First-principles data

When Cl_i in a-In-Ga-O (In:Ga = 1:2) (averaged across sites) is calculated with DD-PBE0 (remark: a learned potential made the glass; not checked against measurements; a lower hop is often missed; one hop doesn't show how mobile it is), the lowest single-hop migration barrier of Cl, charge -1 is 1.48 eV.